Computed values

the gas-phase reaction BH2(OMe) → BH2 + OMe was studied in ωB97M-V//PBE0-D3(BJ) (remark: not checked against measurements), where its BDE at 298 K equals 586.9 kJ mol⁻¹, its G(products) − G(reactants) at 298 K and 1 bar equals 539 kJ mol⁻¹, its G(products) − G(reactants) at 500 K and 1 bar equals 506 kJ mol⁻¹ and its G(products) − G(reactants) at 700 K and 1 bar equals 473 kJ mol⁻¹. Within PBE0-D3(BJ), the gas-phase reaction BBr3(NMe3) → BBr3 + NMe3 (remark: this method missed its lab check) is found to have a BDE at 298 K of 134.8 kJ mol⁻¹ and a ΔrS(298 K, 1 bar) of 185 J/(mol K). Within r2SCAN-D4//PBE0-D3(BJ), the gas-phase reaction La(iPr-amd)3 → La(iPr-amd)2 + iPr-amd (iPr-amd: N,N'-diisopropylacetamidinato) (remark: not checked against measurements; the functionals disagree widely) is found to have a BDE at 298 K of 441.8 kJ mol⁻¹. the gas-phase reaction In(NMe2)(OiPr)2 → In(NMe2)(OiPr) + OiPr was studied in CCSD(T)//PBE0-D3(BJ) (remark: not checked against measurements), where its BDE at 298 K equals 312.4 kJ mol⁻¹. the gas-phase reaction AlMe3(SMe2) → AlMe3 + Me2S was studied in ωB97M(2)//PBE0-D3(BJ) (remark: this method missed its lab check), where its BDE at 298 K equals 70.0 kJ mol⁻¹. Within CCSD(T)//PBE0-D3(BJ), the gas-phase reaction B(CF3)3 → B(CF3)2 + CF3 (remark: not checked against measurements) is found to have a BDE at 298 K of 420.9 kJ mol⁻¹. Within r2SCAN-D4//PBE0-D3(BJ), the gas-phase reaction SnF2(OH)2 → SnF(OH)2 + F is found to have a BDE at 298 K of 451.8 kJ mol⁻¹. Within r2SCAN-D4//PBE0-D3(BJ), the gas-phase reaction CH3 → CH2 + H is found to have a BDE at 298 K of 453.6 kJ mol⁻¹.